First-principles data

r2SCAN+rVV10 run on CsCuTe (space group C2/m) finished: main component Vzz of the EFG tensor at Cs = 3.15 ×10²¹ V/m², EFG asymmetry parameter η at the Cs site = 0.22, Cs quadrupolar coupling magnitude = 0.261 MHz, highest-frequency Cs NQR line = 0.056 MHz, main component Vzz of the EFG tensor at Cu = 9.17 ×10²¹ V/m², EFG asymmetry parameter η at the Cu site = 0.17
r2SCAN+rVV10 run on C6H15ClN2O (space group P21) finished: main component Vzz of the EFG tensor at O = -13.3 ×10²¹ V/m², EFG asymmetry parameter η at the O site = 0.51, O quadrupolar coupling magnitude = 8.25 MHz, highest-frequency O NQR line = 2.36 MHz, main component Vzz of the EFG tensor at Cl = -3.37 ×10²¹ V/m², EFG asymmetry parameter η at the Cl site = 0.42
r2SCAN meta-GGA run on MgPtPuO6 (space group P-31c) finished: main component Vzz of the EFG tensor at Mg = 0.008 ×10²¹ V/m², EFG asymmetry parameter η at the Mg site = 0.00, Mg quadrupolar coupling magnitude = 0.039 MHz, highest-frequency Mg NQR line = 0.012 MHz, main component Vzz of the EFG tensor at O = 10.6 ×10²¹ V/m², EFG asymmetry parameter η at the O site = 0.72
r2SCAN+rVV10 run on Ba2CdUS6 (space group C2/m) finished: main component Vzz of the EFG tensor at U = 6.89 ×10²¹ V/m², EFG asymmetry parameter η at the U site = 0.96